Simulation summary

| formula | case | method | remark | Zn 2p3/2 XPS peak position on a binding-energy scale zeroed at the adsorbate-free surface's vacuum level and calibrated with one measured line [eV] |
|---|---|---|---|---|
| bare amorphous InGaZnO4 substrate | surface Zn atom (bonded to 3 O; 1.7 Å below the adsorbate-free surface's top heavy atom) beside intact adsorbed SiMe3(NHSiMe3), coverage 0.86 per nm² | HSE06 ΔSCF on r2SCAN+rVV10 geometries | its lab check passed, but had no case like this; one small patch, and a learned potential made the glass; its calibration, in a metal, may not carry over; a bond of the surface opens | 1028.18 |
| hydroxylated (0001) slab of wurtzite ZnO (bridging OH: 5.6 nm⁻²) | surface Zn atom (bonded to 3 O, and to O of the adsorbate; 1.4 Å below the adsorbate-free surface's top heavy atom) beside the adsorbed product of the step O-InMe2* + H2O → O-InMe(OH)* + CH4 (earlier: InMe3 binds at O-H and loses Me as CH4), coverage 0.92 per nm² | HSE06 ΔSCF on r2SCAN+rVV10 geometries | its lab check passed, but had no case like this; the slab has an unscreened polarization field; the slab's own field lowers the top's lines by roughly 0.2 eV against the substrate's; its calibration, in a metal, may not carry over; the product may have lower forms | 1024.04 |